Computed values

Ru(0001) surface with a 1/4 ML p(2×2) oxygen adlayer in hcp hollow sites, surface Ru atom (bonded to H, O and 9 Ru; 1.2 Å below the adsorbate-free surface's top heavy atom; one of 2 alike) beside reacted SiH2I2 (split into HISi (on O and Ru), H (on Ru) and I (on Ru)), at a coverage of 0.99/nm² by r²SCAN ΔSCF on r²SCAN+rVV10 geometries (remark: its lab check passed, but had no case like this; other products may be lower) -> BE(Ru 3d5/2) relative to the Fermi edge with single-line experimental calibration 280.02 eV, Ru 3d5/2 relative binding energy (substrate line set to zero) 0.02 eV, initial-state contribution to the Ru 3d5/2 core-level shift relative to the substrate peak 0.12 eV, screening component of the substrate-referenced ruthenium 3d5/2 binding-energy shift -0.10 eV